DFT results

Formula & System & Functional & Remark & Distance from the Hf solute to the nearest Mo atom [angstrom] & net Bader charge of the Hf solute [e] & Hirshfeld-partitioned magnetic moment of solute Hf [μB] & Voronoi atomic volume of segregated Hf [Å³] \\
\hline
Hf at the Mo(110)/TaN(0001) coincidence interface with Ta-terminated WC-type TaN & most stable site, solute coverage 1 atom per 1.05 nm², 15:14 coincidence cell, 0.4° rotation, TaN strained 1.4% and -0.7% & r2SCAN & an idealized interface, with no sites tried inside the TaN & 2.72 & 1.19 & 0.00 & 16.4 \\